Computed values

(110)-oriented InAgPdRh surface (F-43m), 9.0-Å-thick slab by MACE-MPA-0 (machine-learned potential) => γ_surf 1.06 J m⁻²